Computed values

## L21 Ni2NbGa, temperature: 1600
PET-MAD, by classical dynamics at 300 K results
linear thermal expansion at 300 K in dynamics under a universal potential: 13.3 10⁻⁶/K

## Nb4Pd5 (I4/mmm), temperature: 1600
PET-MAD, by classical dynamics at 300 K results
linear thermal expansion at 300 K in dynamics under a universal potential: 11.5 10⁻⁶/K